Computed values

At the r2SCAN+rVV10 level, the (001) facet of neodymium bismuth telluride Nd2BiTe4 [Imma] shows an electron work function of 3.71 eV.
At the r2SCAN meta-GGA level, the beryllium aluminum oxide BeAl10O16 [R3m] shows an elastic shear modulus of 118 GPa and a modulus of elasticity in tension of 300 GPa.
According to Boltzmann equation in r2SCAN, BeSiP2 [C222] (temperature: 300) has a lattice thermal conductivity (κxx + κyy + κzz)/3 at 300 K in r2SCAN of 113.5 W/(m·K), a lowest directional κL at 300 K (r2SCAN, phonon BTE) of 109.07 W/(m·K), a ratio of κL in the most conductive direction to that in the least conductive at 300 K (Boltzmann transport, r²SCAN) of 1.09, a mean relative phonon linewidth at 300 K (BTE, r2SCAN) of 0.23 % and a relative coherence contribution to the lattice thermal conductivity at 300 K (BTE, r2SCAN) of 0.48 %.
At the r2SCAN meta-GGA level, Ca2FePdH6 [P4/mmm] (remark: the magnetic order is undecided) shows a net spin moment of 0.07 Bohr magnetons per atom.
According to r2SCAN+rVV10 with independent particles and HSE06's gap, at long wavelengths, the indium tin selenide In2SnSe3 [P3m1] has a static birefringence Δn (IPA) of 0.256 and an index of refraction n(λ → ∞) at the independent-particle level of 2.97.
According to r2SCAN meta-GGA, Ni6Fe3S8 [R3m] has an elastic shear modulus of 35 GPa and a modulus of elasticity in tension of 93 GPa.
At the DFT (PBEsol) level, intermetallic YSc3 [Cmcm] shows a volume per atom of 25.4 A^3/atom.
At the r2SCAN+rVV10 level, K3SnBi2 [Cmcm] shows a bulk modulus of 24 GPa.